Simulation summary

| Crystal | Symmetry | Functional | Result | experiment |
|---|---|---|---|---|
| Na4MgWO6 | C2 | HSE06 | computed E_g (direct) 5.09 eV; bandgap calculated with spin–orbit coupling (SOC) 4.99 eV | - |
| Ti2MnCo | Fm-3m | r2SCAN | enthalpy of formation -0.27 eV per atom | - |
| HgTe | Pnnm | r2SCAN+rVV10 | calculated density 8.23 g/cc; atomisation energy per atom 1.78 eV per atom | HgTe (F-43m): cohesive energy 1.64 eV per atom; HgTe (sphalerite, F-43m): density 8.0855 g/cm³ (298 K, X-ray density) |
| Ni3Al3Ge4 | Im-3m | r2SCAN | net magnetic moment μ 0.00 μB/atom | - |
| Ag3F8 | P21/c | r2SCAN+rVV10 | enthalpy of formation -1.26 eV per atom | - |
| Fr4SnTe4 | P-421c | r2SCAN+rVV10 | enthalpy of formation -0.95 eV per atom | - |
| TaMoMn4 | F-43m | r2SCAN | largest local moment 2.90 μB; J_s 0.00 T; absolute spin polarisation at the Fermi level 0.00 %; min(E_non-FM) − E_FM -110 meV per magnetic atom | - |
| BaSrLaSc2AlO8 | Pc | r2SCAN | elastic shear modulus 69 GPa; modulus of elasticity in tension 176 GPa | - |